Calculated properties

AlN(10-10), with one F on each top Al and one H on each top N, after adsorbing 4.3 HF per nm², 0.93 nm^2 surface supercell
functional: r²SCAN+rVV10
remark: a rebuilt layer, which a real surface needn't reach
mean Bader charge before the modification (lifted surface Al bonded to 2 F of the added atoms): 2.53 e
mean Bader charge after the modification (lifted surface Al bonded to 2 F of the added atoms): 2.61 e
mean length of the intact back bonds to N before the modification (lifted surface Al bonded to 2 F of the added atoms): 1.893 Å
mean length of the intact back bonds to N after the modification (lifted surface Al bonded to 2 F of the added atoms): 1.995 Å

hydroxylated m-HfO₂ (001) surface, bridging OH density 7.6 nm⁻², following replacement of 0.9 OH nm⁻² by F, 1.05 nm^2 surface supercell
functional: r²SCAN+rVV10
mean Bader charge before the modification (surface Hf bonded to 1 F of the added atoms): 2.71 e
mean Bader charge after the modification (surface Hf bonded to 1 F of the added atoms): 2.72 e
mean length of the intact back bonds to O before the modification (surface Hf bonded to 1 F of the added atoms): 2.123 Å
mean length of the intact back bonds to O after the modification (surface Hf bonded to 1 F of the added atoms): 2.116 Å

a rearranged form of amorphous Al2O3 with F, after adsorbing 5.4 HF per nm², 1.11 nm² cell
functional: r²SCAN+rVV10
remark: a rebuilt layer, which a real surface needn't reach; one patch of a glass that a learned potential made
mean Bader charge before the modification (lifted surface O bonded to 2 H of the added atoms): -1.69 e
mean Bader charge after the modification (lifted surface O bonded to 2 H of the added atoms): -1.22 e